{"formula": "reaction Co(CO)2* → Co(CO)* + CO* on Co/Si-terminated CoSi(100) precovered with 8.5 SiCl per nm²", "case": "periodic surface cell of 1.17 square nanometres", "xc": "optB88-vdW//rev-vdW-DF2", "remark": "this method puts whole depositions too far uphill; the layer rearranges into a higher form than its reference, and a lower one may exist; the search may have missed a lower arrangement of the layer", "reaction energy with each species adsorbed separately [eV]": -1.04}
{"formula": "reaction Al(C₂H₅)I₂(a) → Al(C₂H₅)I(a) + I(a) on Al-terminated γ-TiAl(110)", "xc": "rev-vdW-DF2", "remark": "this method puts whole depositions too far uphill", "reaction energy with each species adsorbed separately [eV]": -0.01}
{"formula": "elementary step cyclo[CCH₂CH₂CHCHCH₂CH₂CH]* → cyclo[CCCH₂CH₂CHCHCH₂CH₂]* + H* on the Ru(0001) surface", "xc": "rev-vdW-DF2", "remark": "not checked against measurements", "reaction energy with each species adsorbed separately [eV]": -0.56}
{"formula": "amorphous SiOCN (hydrogen content 11 at.%, cell composition Si₄₀O₄₀N₁₈C₁₀H₁₄)", "case": "reaction Si-N + H2O → Si-OH + H-N of one molecule with one Si-N bond, one site chosen for a low-lying product: 1.75 Å bond, attacked Si with 2 O and 2 N neighbors, leaving N with 3 Si neighbors, angles to the bond 125° and 126°", "xc": "rev-vdW-DF2 on r2SCAN+rVV10 geometries", "remark": "the same calculation in r2SCAN+rVV10 missed its lab check on reaction energies; the glass is a bond-switching model", "E(product) − E(empty glass) − E(free molecule) [eV]": -1.33}
{"formula": "surface decomposition of CH₃CHCH₂* to CH₃CHCH* + H* on the Si termination of NbSi₂(101̄2)", "xc": "rev-vdW-DF2", "remark": "not checked against measurements", "reaction energy with each species adsorbed separately [eV]": -0.26}
{"formula": "non-crystalline TiO₂", "case": "reaction Ti-O + H2O → Ti-OH + H-O of one molecule with one Ti-O bond, single typical site: bond length 1.92 Å, Ti under attack with 6 O neighbors, departing O with 3 Ti neighbors and angles to the bond of 97° and 155°", "xc": "r2SCAN on r2SCAN+rVV10 geometries", "remark": "the same calculation in r2SCAN+rVV10 missed its lab check on reaction energies; a learned potential made the glass; other bonds change too; the search is unsure in glasses with a metal; the attacked bond doesn't fully break", "E(product) − E(empty glass) − E(free molecule) [eV]": 0.58}
{"formula": "elementary step MoO(OH)* + H* → MoO* + H₂O* on Mo(110)", "xc": "r2SCAN+rVV10//rev-vdW-DF2", "remark": "this method puts whole depositions too far uphill", "reaction energy with each species adsorbed separately [eV]": 1.68}
{"formula": "otherwise clean Si(001)-2×1, with one As atom just under the site", "case": "reaction H* + H* → H2(g) (recombinative desorption) at neighbouring atoms of two dimers in one row (Si-H and Si-H), 2.36 nm² cell", "xc": "r2SCAN+rVV10", "remark": "not checked against measurements; a bare dimer is flat rather than buckled in some state", "energy change of reaction, final state = separated products [eV]": 2.04, "reaction energy to the adsorbed products, before desorption [eV]": 2.23}
{"formula": "the reaction RhCp(CO)2* → Rh(CO)2* + (Cp)* on Rh(211)", "xc": "rev-vdW-DF2", "remark": "this method puts whole depositions too far uphill; a bond is so stretched that an adsorbate may be little more than its pieces", "reaction energy with each species adsorbed separately [eV]": -0.16}
{"formula": "decomposition of chemisorbed or physisorbed CH₂N to surface-bound HCN and H on N/Ti-terminated TiN(100)", "xc": "rev-vdW-DF2", "remark": "not checked against measurements", "reaction energy with each species adsorbed separately [eV]": 0.97}
{"formula": "clean cobalt (0001) surface", "case": "reaction MoCp2H2 → C10H11Mo* + H* (by C-H scission; MoCp2H2 = bis(cyclopentadienyl)dihydridomolybdenum), 0.84 nm² periodic slab model", "xc": "rev-vdW-DF2//r2SCAN+rVV10", "remark": "not checked against measurements", "ΔE, separated reactants → adsorbed products [eV]": -2.19}
{"formula": "surface decomposition of CH₃NH* to CH₂NH* + H* on the Si termination of CoSi₂(111)", "xc": "RPBE//rev-vdW-DF2", "remark": "not checked against measurements", "reaction energy with each species adsorbed separately [eV]": 0.55}
{"formula": "SiCl₂SiCl₃ dissociation into SiCl₃ and SiCl₂ on the Si-terminated (011) surface of IrSi (lattice axes b < a < c)", "xc": "RPBE//rev-vdW-DF2", "remark": "not checked against measurements", "reaction energy with each species adsorbed separately [eV]": -1.30}
{"formula": "the reaction AlH(EtCp)* → AlH* + (EtCp)* on Al/Ni-terminated NiAl(110)", "xc": "rev-vdW-DF2", "remark": "this method puts whole depositions too far uphill", "reaction energy with each species adsorbed separately [eV]": 0.37}
{"formula": "otherwise H-covered Si(001)-2×1, strained by +3.0% in its plane", "case": "reaction Cl* + H* → HCl(g) (recombinative desorption) with one atom from each of two neighbouring top atoms that aren't dimerised (SiH-Cl and SiH-H), 2.51 nm² cell", "xc": "RPBE//r2SCAN+rVV10", "remark": "not checked against measurements", "energy change of reaction, final state = separated products [eV]": 0.52, "reaction energy to the adsorbed products, before desorption [eV]": 0.60, "product desorption energy [eV]": -0.08}
{"formula": "amorphous SiO2 with 4.1 OH per nm²", "case": "reaction O-H* + HfCp(NMe2)3 → O-Hf(C5H5)(NMe2)2* + HNMe2 (HfCp(NMe2)3 = (cyclopentadienyl)tris(dimethylamido)hafnium) at a full inhibitor layer of trimethoxy(propyl)silane (bound by Si(nPr)(OMe)3 + H* → SiC5H13O2* + CH4O; 2.8 per nm²), less one molecule per cell,, 1.45 nm² cell", "xc": "rev-vdW-DF2//r2SCAN+rVV10", "remark": "not checked against measurements; one patch of a glass that a learned potential made; the slab has a lower form", "ΔE, separated reactants → separated products [eV]": -0.43}
{"formula": "elementary step Pt(CH₃)₃* + * → Pt(CH₃)₂* + CH₃* on Pt(111)", "xc": "r2SCAN+rVV10//rev-vdW-DF2", "remark": "this method puts whole depositions too far uphill", "reaction energy with each species adsorbed separately [eV]": -0.26}
{"formula": "Al(CH₃CH(CH₂)CH₃)Br* → AlBr* + CH₃CH(CH₂)CH₃* on the Al/Sc-terminated Al₃Sc(111) surface", "xc": "RPBE//rev-vdW-DF2", "remark": "this method puts whole depositions too far uphill", "reaction energy with each species adsorbed separately [eV]": 0.37}
{"formula": "amorphous SiBCN (hydrogen content 8 at.%, cell composition Si₂₈B₂₄N₅₄C₈H₁₀)", "case": "reaction B-C + H2 → B-H + H-C of one molecule with one B-C bond, mean value for 3 representative bonds", "xc": "r2SCAN on r2SCAN+rVV10 geometries", "remark": "the same calculation in r2SCAN+rVV10 missed its lab check on reaction energies; the glass is a bond-switching model; this glass's gap and easiest reactions may be those of defects", "E(product) − E(empty glass) − E(free molecule) [eV]": 0.54}
{"formula": "amorphous Si3N4 with 4.3 NH2 and 4.3 NH per nm²", "case": "reaction MoOF4 → MoOF3* + F* at a full inhibitor layer of acetic acid (bound by AcOH + NH2* → C2H3O2* + NH3; 4.3 per nm²), 1.16 nm² cell", "xc": "optB88-vdW//r2SCAN+rVV10", "remark": "not checked against measurements; its edge-sharing tetrahedra may be unusually reactive; one patch of a glass that a learned potential made; other bonds change too; the slab has a lower form", "ΔE, separated reactants → adsorbed products [eV]": -1.46}
{"formula": "GaN(0001) with 75% of the surface Ga atoms bearing OH and 25% bearing H₂O", "case": "reaction SiMe3(NMe2) → SiC5H15N(H)* (in which the surface's O-H bond parts, with what it took from the surface in brackets; SiMe3(NMe2) = (dimethylamino)trimethylsilane), 1.05 nm² periodic slab model", "xc": "optB88-vdW//r2SCAN+rVV10", "remark": "not checked against measurements; the polar slab has an unscreened field; the slab has a lower form", "ΔE, separated reactants → adsorbed products [eV]": -1.01}
{"formula": "amorphous organosilicate dielectric (SiCOH) averaging 0.33 methyl groups per silicon atom (simulated as Si₃₀C₁₀O₅₅H₃₀)", "case": "reaction Si-O + H2O → Si-OH + H-O of one molecule with one Si-O bond, single typical site: bond length 1.6 Å, Si under attack with 4 O neighbors, departing O with 2 Si neighbors and a bond angle of 145°", "xc": "r2SCAN on r2SCAN+rVV10 geometries", "remark": "the same calculation in r2SCAN+rVV10 missed its lab check on reaction energies; the glass is a bond-switching model", "E(product) − E(empty glass) − E(free molecule) [eV]": 0.45}
{"formula": "the reaction W(CH3)Cl4* + H* → WCl4* + CH4* on W(110)", "xc": "optB88-vdW//rev-vdW-DF2", "remark": "this method puts whole depositions too far uphill", "reaction energy with each species adsorbed separately [eV]": 0.19}
{"formula": "elementary step CH₃NC(CH₃)NCHO* + O* → CH₃NC(CH₃)NCO* + OH* on Cu(111)", "xc": "RPBE//rev-vdW-DF2", "remark": "not checked against measurements", "reaction energy with each species adsorbed separately [eV]": 0.22}
{"formula": "Cu₂O(100) with a bridging OH density of 5.6 nm⁻², as a model of the native oxide on Cu", "case": "reaction Hf(NMe2)4 → Hf(NMe2)3* + NMe2* (Hf(NMe2)4 = tetrakis(dimethylamido)hafnium) at a full inhibitor layer of 3-hexyne (bound by hexyne + H* → C6H11*; 2.8 per nm²), less one molecule per cell,, 1.43 nm² periodic slab model", "xc": "optB88-vdW//r2SCAN+rVV10", "remark": "not checked against measurements; a product has no bond to the surface, and might desorb", "ΔE, separated reactants → adsorbed products [eV]": -1.02}
{"formula": "CH₃CH* dissociation to CH₂CH* + H* over Si-terminated TiSi(210) (lattice constants b < c < a)", "xc": "RPBE//rev-vdW-DF2", "remark": "not checked against measurements", "reaction energy with each species adsorbed separately [eV]": 0.50}
{"formula": "reaction Cu(P(CH3)3)(Cp)* + H* → Cu(P(CH3)3)* + CpH* on Al-terminated θ-CuAl2(001)", "xc": "rev-vdW-DF2", "remark": "this method puts whole depositions too far uphill", "reaction energy with each species adsorbed separately [eV]": -1.32}
{"formula": "amorphous WO₃ with 4.1 OH/nm² (model of the native oxide on W)", "case": "reaction [C5H13O2Si]* + Ru(tmm)(CO)3 → [C5H13O2Si]Ru(tmm)(CO)2* + CO (Ru(tmm)(CO)3 = tricarbonyl(trimethylenemethane)ruthenium) at a full inhibitor layer of trimethoxy(propyl)silane (bound by Si(nPr)(OMe)3 + H* → SiC5H13O2* + CH4O; 2.0 per nm²), 1.46 nm² periodic slab model", "xc": "r2SCAN+rVV10", "remark": "not checked against measurements; one patch of a glass that a learned potential made", "ΔE, separated reactants → adsorbed products [eV]": 0.81, "ΔE, separated reactants → separated products [eV]": 1.11}
{"formula": "reaction Hf(CH3)2(Cp)* → Hf(CH3)(Cp)* + CH3* on Si-terminated HfSi(210) (axes b < c < a)", "xc": "rev-vdW-DF2", "remark": "this method puts whole depositions too far uphill", "reaction energy with each species adsorbed separately [eV]": 0.35}
{"formula": "Ta(CO)₃(ads) → Ta(CO)₂(ads) + CO(ads) on Al₃Ta(110) with Al termination", "xc": "r2SCAN+rVV10//rev-vdW-DF2", "remark": "this method puts whole depositions too far uphill", "reaction energy with each species adsorbed separately [eV]": 1.07}
{"formula": "reaction SiCl* → Cl* + Si* on Sc/Si-terminated ScSi(010) (axes c < a < b)", "xc": "rev-vdW-DF2", "remark": "not checked against measurements; a bond is so stretched that an adsorbate may be little more than its pieces; the program warned about an electronic state", "reaction energy with each species adsorbed separately [eV]": -1.16}
{"formula": "surface decomposition of CH₂* to CH* + H* on the Si termination of Mo₅Si₃(110)", "xc": "RPBE//rev-vdW-DF2", "remark": "not checked against measurements", "reaction energy with each species adsorbed separately [eV]": -0.02}